DFT results

| formula | symmetry | case | theory | remark | result |
|---|---|---|---|---|---|
| Ga₇AlAs₈ | F4̄3m | Au substitutional on Ga, ordered compound, not a random alloy, Wyckoff site 4a, 4 × As at d_avg = 2.46 Å | HSE06 hybrid DFT | this charge state isn't settled | shortest Au–As separation, defect charge +1 2.47 angstrom; Δr(Au) from the lattice site, q = +1 0.06 angstrom; shortest Au–As separation, defect charge -1 2.48 angstrom; Δr(Au) from the lattice site, q = -1 0.06 angstrom |
| Al₂SbAs | P4̄m2 | Au substitutional on Al, alloy with an ordered atomic arrangement | DD-RSH-CAM | this charge state isn't settled | shortest Au–As separation, defect charge +1 2.51 angstrom; Δr(Au) from the lattice site, q = +1 0.25 angstrom |